Simulation summary

[r2SCAN+rVV10] monoclinic CrMn2I6 (space group C2/m, monoclinic): calculated band gap = 0.4 eV
[r²SCAN] orthorhombic PbSn2HgSe4 (space group Cmmm, orthorhombic): density = 7.441 g/cm³, mean distance to the nearest neighbour = 2.963 Å, lattice constant a = 8.427 Å, lattice constant b = 12.03 Å, lattice constant c = 4.233 Å, mean distance from the Se site to its 6 nearest neighbours = 2.994 Å
[MACE-MPA-0 (machine-learned potential)] tetragonal Mn2NiGaN (space group P4/mmm, tetragonal): elastic constant C44 = 61.67 GPa, Poisson's ratio (Hill average) = 0.285, longitudinal speed of sound in a polycrystal = 5.605 km/s, transverse speed of sound in a polycrystal = 3.075 km/s, elastic Debye temperature = 455.2 K
[PET-OMat-S (machine-learned potential)] Cu2ZnPbS4 (space group I-42m): shear modulus (Hill average) = 24.13 GPa, Young's modulus (Hill average) = 64.24 GPa, Poisson's ratio (Hill average) = 0.331, longitudinal speed of sound in a polycrystal = 4.292 km/s, transverse speed of sound in a polycrystal = 2.157 km/s, elastic Debye temperature = 260.5 K
[r²SCAN] rhombohedral Pb3HgS2Se2 (space group R3m, rhombohedral): hole mass (harmonic mean over directions) = 0.642 m_e
[r²SCAN] CdCr2SnO6 (space group R3): lowest optical phonon at the zone centre (negative if imaginary) = 115.3 cm⁻¹
[PBEsol] tetragonal CuSnSb2 (space group I-42d, tetragonal): bulk modulus = 55 GPa
[MACE-MPA-0 (machine-learned potential)] InB6As3Sb4 (space group R3m): elastic constant C44 = 6.64 GPa, Poisson's ratio (Hill average) = 0.359